Computed values

- BaY2O4 (Pnma): r²SCAN BTE-calculated LTC along the a axis at room temperature using r2SCAN 3.97 W m-1 K-1, lattice thermal conductivity along the b axis at room temperature (BTE, r2SCAN) 8.62 W m-1 K-1, κL along c at room temperature (r2SCAN-BTE) 3.38 W m-1 K-1, phonon mean free path at 50% cumulative lattice thermal conductivity at room temperature (BTE, r2SCAN) 31.2 nm, lattice contribution to the thermal conductivity at room temperature (directional average, single isotope per element, r2SCAN + BTE) 5.34 W m-1 K-1, four-phonon scattering rate of heat-carrying phonons normalized to their total rate at room temperature (Boltzmann equation, r2SCAN functional) 5.1 % [experiment: thermal conductivity 3.1 W/(m K) (orthorhombic, 298 K)]
- GaAlN2 (Pna21), temperature: 600, bands: hse06, carriers: holes, doping: 19: strained cells' stresses (r2SCAN) P-wave modulus M as provided to AMSET 368 GPa